Computed values

We ran r²SCAN+SOC on O8 Pd1 Pt1 Ru2 in Immm (remark: doubtful: the cell and its end members may not have kept one structure) and found that its energy of mixing from RuPdO4 and RuPtO4 in the Cmmm structure is 6.062 meV/atom.